First-principles data

Crystal, Space group, Theory, Result
Ag5Au2Zn5, "C2/m, No. 12", DFT (r2SCAN), interband ε2 at 0.5 eV 84; interband ε2 at 0.75 eV 41; interband ε2 at 1 eV 28; interband ε2 at 1.25 eV 19; interband ε2 at 1.5 eV 11; interband ε2 at 2 eV 6.4
Pd6AgSn, "P4/mmm, No. 123", DFT (r2SCAN), σ_abs/V for a small spherical nanoparticle in water at λ = 400–700 nm 19 μm²/μm³; σ_abs/V for a small spherical nanoparticle in water at λ = 700–1350 nm 5.2 μm²/μm³